With r2SCAN+rVV10 on rescaled rev-vdW-DF2 geometries, we obtain for outward diffusion of Cl at the Si-terminated C54-TiSi2(111) surface (axes a < b < c, 1.5 Cl atoms/nm², from its most stable site 2.15 to 4.3 Å deep to that on the surface) (remark: not checked against measurements; the clean surface is partly reconstructed; metastable, as a structure with a displaced host atom lies over 1 eV lower; the saddle leads to a state with a displaced host atom; not the effective barrier, as the route passes a lower minimum that would trap the atom) a saddle-point energy relative to the initial site, ZPE not included of 0.09 eV.